- CdMgSe<sub>2</sub> in No. 115, Ag in an interstitial position (Ag<sub>i</sub>): r2SCAN+rVV10 (remark: in a cell of 12 atoms) ΔV on adding one Ag atom 18.7 Å^3